Computed values

DFT (r2SCAN) run on orthorhombic Lu2Mo3O12 finished: volume = 19.9 Å³/atom
DFT (r2SCAN) run on KGa3O5 in Pna21 finished: energy above competing phases = 36 meV/atom
DFT (r2SCAN) run on Ni2B in I4/mcm, (211) surface, slab: large finished: adsorption energy of N by r2SCAN = -0.63 eV, adsorption energy of O by r2SCAN = -0.65 eV, adsorption energy of N less that of O by r2SCAN = 0.02 eV
r2SCAN, initial state alone run on MgGeTeO6 in P4_2nm, #102, element: O finished: mean initial-state estimate of the O 1s binding energy = 527.22 eV, range of the initial-state estimates of O 1s over the sites = 0.13 eV
hybrid DFT (HSE06) run on CaMg9Si10As20 in I-4 finished: calculated band gap = 1.80 eV
r2SCAN+rVV10 run on NaSr3GaSbAsTe2 in P2_1/c, #14, neutral vacancy on the Te sublattice, in the tellurium-rich limit finished: formation energy = 4.56 eV
DFT (r2SCAN) run on Fe4Ir3Al intermetallic in P2_1/m, #11 finished: volume = 13.2 Å³/atom
DFT (r2SCAN) run on LiCu3Rh6O12 (lithium copper rhodium oxide) in P-31m, #162 finished: calculated band gap = 0.00 eV
r2SCAN+rVV10 run on K3Al5Te8 (potassium aluminum telluride) in C2, #5 finished: shear modulus = 15 GPa, Young's modulus = 37 GPa
DFT (r2SCAN) run on La5Sn4 intermetallic in Pnma, #62 (remark: the magnetic order is undecided) finished: largest atomic moment = 0.13 μB, magnetisation = 0.03 T, size of the spin polarisation at Fermi level = 24 %
r2SCAN+rVV10 run on Cu3Be2Ga3Te8 (copper beryllium gallium telluride) in P-4, #81 finished: volume = 25.8 Å³/atom
r2SCANh run on Sr5Cu12MnSi6Se24 in C2, #5 (remark: the magnetic order is undecided) finished: largest atomic moment = 4.41 μB, magnetisation = 0.05 T
DFT (r2SCAN) run on Ta4C5 in I4/m finished: formation energy = -0.23 eV/atom
r2SCAN+rVV10 run on SrCaSb (strontium calcium antimonide) in I4/mmm, #139 finished: formation energy = -1.12 eV/atom
DFT (r2SCAN) run on Zr13Pd11Cu2Pb13 in R3 finished: shear modulus = 52 GPa, Young's modulus = 135 GPa
r2SCAN+rVV10 run on CaMgSnS4 (calcium magnesium tin sulfide) in Pmc2_1, #26 finished: calculated band gap = 1.43 eV